{"formula": "*CH₃C(O)₂CHC(CH₂)O + *O → *CH₃C(O)₂CHC(CH)O + *OH on Mo(110)", "xc": "rev-vdW-DF2", "remark": "this method missed its lab check", "activation barrier from the separately adsorbed reactants [eV]": 1.52}
{"formula": "reaction Ru(PhEt)(chd)* + O* → Ru(PhEt)* + cyclo[CH(O)CH2CH2CHCHCH]* on Ru(10-15)", "case": "PhEt: ethylbenzene, chd: 1,3-cyclohexadiene", "xc": "r2SCAN+rVV10//rev-vdW-DF2", "remark": "the same calculation in rev-vdW-DF2 missed its lab check; a bond is so stretched that an adsorbate may be little more than its pieces; the barrier may be far too high, as the path may not begin at the reactant's lowest pose; the path may not begin at the reactant's pose; DFT didn't follow the whole path", "activation barrier from the separately adsorbed reactants [eV]": 3.56}